- Co2AuSn4 (R-3m): DFT (LDA) (remark: doubtful: it includes the strain energy of another functional's geometry) ΔE$_{f}$ -0.08 eV atom⁻¹
- SrN$_{6}$ (Fddd): DFT (LDA) (remark: doubtful: it includes the strain energy of another functional's geometry) ΔE$_{f}$ -0.47 eV atom⁻¹; vs observed: formation enthalpy = 1.7 kcal/mol
- Ni$_{8}$Pt$_{3}$Fe (P2/m): SevenNet-l3i5 (machine-learned potential) ΔE$_{f}$ -0.11 eV atom⁻¹
- Mg3Hg4Se2Te5 (R3m): DFT (LDA) (remark: doubtful: it includes the strain energy of another functional's geometry) ΔE$_{f}$ -0.49 eV atom⁻¹
- AlGa3Se4Te2 (Cm): PET-OMAD-S+D3(BJ) (machine-learned potential) ΔE$_{f}$ -0.44 eV atom⁻¹
- AuCuNi$_{5}$Ir (Immm): MACE-MPA-0 (machine-learned potential) ΔE$_{f}$ 0.10 eV atom⁻¹
- SnPt$_{2}$Zr (P4$_{2}$/mmc): MS1 (remark: doubtful: it includes the strain energy of another functional's geometry) ΔE$_{f}$ -0.72 eV atom⁻¹
- MgLa2TiO6 (R-3): vdW-DF-cx (remark: doubtful: it includes the strain energy of another functional's geometry) ΔE$_{f}$ -3.52 eV atom⁻¹
- Y3Ru2In (P4/mmm): PET-MAD-S 1.6 (machine-learned potential) ΔE$_{f}$ -0.50 eV atom⁻¹
- Nb$_{2}$N (I4$_{1}$/amd): SevenNet-l3i5 (machine-learned potential) (remark: doubtful: it relaxed to a cell whose proportions differ from the given one's by over 8%) ΔE$_{f}$ -0.80 eV atom⁻¹; vs observed: Nb2N (phase not stated): formation enthalpy = -61.1 kcal/mol (298 K)
- NiRu$_{3}$Zr$_{2}$Si$_{2}$Ge (Amm2): WC (remark: doubtful: it includes the strain energy of another functional's geometry) ΔE$_{f}$ -0.64 eV atom⁻¹
- Cd2HgZnS4 (Cm): DFT-PBEsol ΔE$_{f}$ -0.54 eV atom⁻¹
- Ga$_{6}$P$_{3}$AsSb$_{2}$ (P3m1): DFT (r2SCAN) ΔE$_{f}$ -0.34 eV atom⁻¹
- V$_{5}$Nb (P$\bar{3}$m1): RPA@r2SCAN ΔE$_{f}$ 0.01 eV atom⁻¹
- W$_{2}$Ru$_{4}$IrPt (C2, monoclinic), C2 ordering: hybrid DFT (HSE06) (remark: doubtful: it includes the strain energy of another functional's geometry) ΔE$_{f}$ -0.32 eV atom⁻¹
- HgMgS$_{2}$ (P3m1): MACE-MPA-0+D3(BJ) (machine-learned potential) ΔE$_{f}$ -0.85 eV atom⁻¹
- HfAl$_{2}$CdO$_{6}$ (P$\bar{6}$m2): DFT-PBEsol ΔE$_{f}$ -2.19 eV atom⁻¹
- C$_{6}$H$_{6}$IAs (P2$_{1}$/m): r2SCAN-L (remark: doubtful: it includes the strain energy of another functional's geometry) ΔE$_{f}$ 0.01 eV atom⁻¹
- Cu$_{7}$V (Fm$\bar{3}$m): DFT (r2SCAN) ΔE$_{f}$ 0.11 eV atom⁻¹
- Ga$_{4}$Zn$_{5}$Cd (R$\bar{3}$m): DFT (r2SCAN) ΔE$_{f}$ 0.09 eV atom⁻¹
- PbHf$_{5}$Se$_{8}$ (C2/m): hybrid DFT (HSE06) (remark: doubtful: it includes the strain energy of another functional's geometry) ΔE$_{f}$ -1.13 eV atom⁻¹
- GaIn$_{4}$Sc$_{5}$ (P4/mmm): PET-OMAD-S (machine-learned potential) ΔE$_{f}$ -0.53 eV atom⁻¹
- AuLiSe (Cmcm): PET-MAD-S 1.6 (machine-learned potential) ΔE$_{f}$ -0.71 eV atom⁻¹
- SnLiNO (Pmmn): DFT-PBEsol ΔE$_{f}$ -1.05 eV atom⁻¹